{"formula": "Tb2Ir3Ge5", "sg": "Ibam", "xc": "r²SCAN", "volume [Å³ per atom]": 17.9}
{"formula": "MnPt12Al3", "sg": "P4/mmm", "xc": "r²SCAN", "volume [Å³ per atom]": 14.8}
{"formula": "scheelite-type europium(II) tungstate", "xc": "r²SCAN", "volume [Å³ per atom]": 14.2}
{"formula": "Ti3PdPt2Zn2Al", "sg": "Amm2", "xc": "r²SCAN", "volume [Å³ per atom]": 15.1}
{"formula": "ZrGeTeSe3", "sg": "Cmc21", "xc": "r2SCAN+rVV10", "volume [Å³ per atom]": 27.0}
{"formula": "Rb2MnSnO4", "sg": "I-4", "xc": "r2SCAN+U", "volume [Å³ per atom]": 18.6}
{"formula": "La2Cu2Sn", "sg": "Cmmm", "xc": "r²SCAN", "volume [Å³ per atom]": 24.3}
{"formula": "MnUSe4", "sg": "P2/m", "xc": "r2SCAN+rVV10", "volume [Å³ per atom]": 25.9}
{"formula": "Ba2UTe4", "sg": "Pbam", "xc": "r2SCAN+rVV10", "volume [Å³ per atom]": 40.2}
{"formula": "ScTi3Fe8", "sg": "R3m", "xc": "r²SCAN", "volume [Å³ per atom]": 13.6}
{"formula": "CaYS2", "sg": "R-3m", "xc": "r²SCAN", "volume [Å³ per atom]": 21.9}
{"formula": "Na4YPu3S8", "sg": "R-3m", "xc": "r²SCAN", "volume [Å³ per atom]": 23.5}